First-principles data

- BC8 Si, zinc on a lattice site (ZnSi), 1 out of 64: PBEsol substitution energy E_sub 0.73 eV
- BaAg2Bi2 (space group P-1), In substituting for Ag (6-fold site), 1 in 12: LDA (remark: doubtful: it includes the strain energy of another functional's geometry) substitution energy E_sub -0.03 eV
- bixbyite In₂O₃, rhodium atom occupying an indium lattice site (RhIn) (site 1 of 2), 1 out of 16: MS0 (remark: doubtful: it includes the strain energy of another functional's geometry) substitution energy E_sub 1.81 eV
- SrMgSc2Au4 (space group R-3m), Ti substituting for Sc, 1 in 8: r²SCAN substitution energy E_sub 1.06 eV
- Cd5Zn2Se7 (space group Cm), As substituting for Se (site 1 of 7), 1 in 21: LDA (remark: doubtful: it includes the strain energy of another functional's geometry) substitution energy E_sub 1.81 eV
- intermetallic CaMgSn₆ (space group P4/mmm, no. 123), hafnium atom occupying a calcium lattice site (HfCa), 1 out of 4: PBEsol substitution energy E_sub 1.30 eV
- wolframite-type MoO₄Zn, phosphorus atom occupying a zinc lattice site (PZn), 1 out of 4: PBEsol (remark: doubtful: it relaxed to a cell whose proportions differ from the given one's by over 8%) substitution energy E_sub 1.67 eV
- Br₂CsF₂Rb (space group I4mm, no. 107), barium atom occupying a rubidium lattice site (BaRb), 1 out of 5: mBEEF (remark: doubtful: it includes the strain energy of another functional's geometry) substitution energy E_sub -2.96 eV